First-principles data

r2SCAN run on SrCu2(SeO3)2Cl2 (space group P21) finished: elastic constant C44 = 38.3 GPa, elastic constant C55 = 19.6 GPa, elastic constant C66 = 22.4 GPa, elastic constant C15 = -0.9 GPa, elastic constant C25 = 1.2 GPa, elastic constant C35 = -1.1 GPa
r2SCAN run on Ba8Ag2In (space group C2/m) (remark: elastically unstable) finished: elastic constant C44 = 6.4 GPa, elastic constant C55 = 9.5 GPa, elastic constant C66 = -6.4 GPa, elastic constant C15 = 0.3 GPa, elastic constant C25 = 0.3 GPa, elastic constant C35 = 1.0 GPa
r2SCAN+U run on Fe2ZnF6 (space group P4_2/mnm) finished: elastic constant C11 = 131 GPa, elastic constant C12 = 102 GPa, elastic constant C13 = 94.9 GPa, elastic constant C33 = 185 GPa, elastic constant C44 = 34.8 GPa, elastic constant C66 = 83.6 GPa
r2SCAN+rVV10 run on SnGe2As4 (space group P-42m) finished: elastic constant C11 = 84.5 GPa, elastic constant C12 = 46.0 GPa, elastic constant C13 = 34.9 GPa, elastic constant C33 = 78.7 GPa, elastic constant C44 = 34.9 GPa, elastic constant C66 = 45.7 GPa